{"formula": "Y2HfScZn12", "sg": "No. 187", "xc": "MACE-MPA-0 (machine-learned potential)", "lowest zone-centre optic mode frequency (negative when imaginary) [1/cm]": 37.89}
{"formula": "ScPt7", "sg": "No. 225", "xc": "PET-OMAD-S (machine-learned potential)", "lowest zone-centre optic mode frequency (negative when imaginary) [1/cm]": 91.69}
{"formula": "Co2Pt2Cu", "sg": "No. 44", "xc": "EAM (force field)", "lowest zone-centre optic mode frequency (negative when imaginary) [1/cm]": 71.94}
{"formula": "BaSrAgP", "sg": "No. 216", "xc": "AM05", "lowest zone-centre optic mode frequency (negative when imaginary) [1/cm]": 91.05}
{"formula": "Ni6GaAl5", "sg": "No. 65", "xc": "SevenNet-0 (machine-learned potential)", "lowest zone-centre optic mode frequency (negative when imaginary) [1/cm]": 56.48}
{"formula": "ZrRuCoAl", "sg": "No. 216", "xc": "PET-OMat-S (machine-learned potential)", "lowest zone-centre optic mode frequency (negative when imaginary) [1/cm]": 210.5}
{"formula": "Ti5Zn2Al", "sg": "No. 139", "xc": "PBEsol", "lowest zone-centre optic mode frequency (negative when imaginary) [1/cm]": 148.8}
{"formula": "Fe4CoGa5", "sg": "No. 123", "xc": "SevenNet-l3i5 (machine-learned potential)", "lowest zone-centre optic mode frequency (negative when imaginary) [1/cm]": 65.93}